Simulation summary

a-InGaZnO₄ cooled at a rate of 270 × 10¹² K/s, In atom (bonded to 6 O; 3.04 Å from the defect) at interstitial H (charge -1; as H on metal; nearest metals Ga at 1.6 Å, Zn at 3.0 Å, In at 3.0 Å, Zn at 3.1 Å and Ga at 3.2 Å); DFT (r2SCAN) (remark: not checked against measurements; a learned potential made the glass; usually not the lowest form at this charge; includes a lasting rearrangement of the glass; without the cell's charged background, about 0.2 eV higher per unit of positive charge; with the core hole its sign may differ); initial-state In 1s core-level shift (CLS) from the mean In binding energy in the defect-free film 0.19 eV; In 1s BE shift (initial state only, same atom, defective minus pristine) 0.10 eV